Calculated properties

bare Si0.5Ge0.5(100), with buckled dimers (p(2×2)), recoil ejection of Si from the surface, kick along the outward normal to the Si atom, which has 2 Si-Ge and 1 Si-Si bonds to the surface and lies 0.90 Å below the highest atom, 1.22 nm² cell at 0 K, one trajectory after a recoil of 6.718 eV by r2SCAN molecular dynamics => net upward shift of the silicon atom 88.49 fs into the trajectory 3.57 Å, net upward shift of the silicon atom 116.31 fs into the trajectory 4.02 Å, net upward shift of the silicon atom 156.06 fs into the trajectory 4.52 Å